BLYP run on CdInAlO₄ (cadmium indium aluminum oxide) in R3m finished: mean electron mass = 0.25 electron masses
SevenNet-l3i5 (machine-learned potential) run on In₃Sb (indium antimonide) in Pm3̄m, neutral O in an interstitial position (Oᵢ), Sb-rich environment, 32 atoms per supercell finished: defect formation energy = -2.18 eV
PET-MAD-S 1.6 (machine-learned potential) run on Li4AgCl5 in I4/mmm finished: elastic constant C44 = 17.01 GPa, Poisson's ratio (Hill average) = 0.302, longitudinal speed of sound in a polycrystal = 4.603 km/s, transverse speed of sound in a polycrystal = 2.451 km/s, elastic Debye temperature = 309.5 K
PBE+D3(BJ) run on BiSb5Te9 in Cm, sheet, 1 layer finished: electron affinity = 4.19 eV
PBEsol run on La₂Pd₃IrGe₄ (lanthanum palladium iridium germanide) in P4mm, Zn substituting for Ge (Zn(Ge)) (next to 2 Ir and 2 Pd), 25% Zn doping finished: density of states within about 0.4 eV of the Fermi level = 0.634 states/eV per atom
PBE run on ordered Sr₀.₅Ca₀.₅S₀.₅Te₀.₅ in R3m finished: volume = 30.1 Å³ per atom
rSCAN run on rock-salt InAs(001) in Fm3̄m, film thickness 14.1 Å (remark: doubtful: it includes the strain energy of another functional's geometry) finished: surface energy = 0.39 J/m² [experiment: InAs (F-43m): surface energy 0.43 J/m² (single crystal, (110) face, indentation)]
PBEsol run on TaMo4 in R-3m, (0001) surface, 9.1 Å film finished: mean distance to the nearest neighbour = 2.569 Å, distance between the film's outermost nuclei = 7.615 Å, shortest distance between two atoms = 2.466 Å
PBE0@PBE run on diamond (C), (111)-oriented surface, H-terminated 4.1 Å slab finished: electron affinity = 0.55 eV
LDA run on Co₃RhAg₂Cu₂ intermetallic in P1 finished: net moment = 0.66 μB per atom
PBE0 run on NaSi₂N₃ in Cm, neutral N vacancy (V(N)) (5-fold site), 36-atom supercell (remark: doubtful) finished: calculated widest gap near the Fermi level = 2.426 eV
LDA run on Nb₄CN₃ in Cmm2, H substituting for C (H(C)), on 1 of 4 sublattice sites finished: lattice constant a = 5.702 Å, lattice constant b = 5.853 Å, lattice constant c = 5.075 Å, mean distance from the doped site to its 6 nearest neighbours = 2.233 Å, change in volume per atom = -0.167 %
LDA run on CoNiSi₄ (cobalt nickel silicide) in C2/m, (001)-oriented surface, film thickness 6.4 Å finished: density of states within about 0.2 eV of the Fermi level = 0.418 states/eV per atom
PBE run on NiAg2Cu2Al5 in Cm, (010) surface, 8.2 Å film (remark: doubtful: it includes the strain energy of another functional's geometry) finished: surface energy = 1.17 J/m²
HSE06@PBE run on ordered Ga₀.₈Al₀.₂P in Imm2 finished: calculated band gap = 2.26 eV
PBEsol run on MgMo₄Al intermetallic in C2/m, neutral Al on the Mg site (Al(Mg)), 36-atom supercell finished: mean outward shift of the defect site's first shell of neighbours = -0.027 Å, largest shift of a host atom = 0.064 Å
mBJ run on willemite-II Si3N4 in I-43d, neutral N vacancy, 28-atom cell finished: net spin moment of the cell = 1 μB, largest spin moment on one atom = 0.103 μB
HSE06@PBE run on ordered Ga₀.₅Al₀.₅As in P3m1 finished: calculated smallest direct gap = 1.425 eV
r2SCAN run on WN in P63mc finished: density of states within about 0.4 eV of the Fermi level = 0.649 states/eV per atom
PBE0@PBE run on orthorhombic MgSiN₂(100) in Pna2₁, film thickness 8.0 Å finished: electron affinity = 1.98 eV
HSE06 run on In₃P₂Sb in Imm2 finished: calculated band gap = 0.76 eV
PBEsol run on ordered AlP₀.₅As₀.₅(112̄0) in P3m1, film thickness 3.9 Å finished: mean distance to the nearest neighbour = 2.330 Å, distance between the film's outermost nuclei = 2.546 Å, shortest distance between two atoms = 2.301 Å
PBEsol run on MoWN2 in P3m1 finished: density of states within about 0.4 eV of the Fermi level = 0.391 states/eV per atom
PBEsol run on RbInBr4 in P21/c finished: calculated band gap = 1.87 eV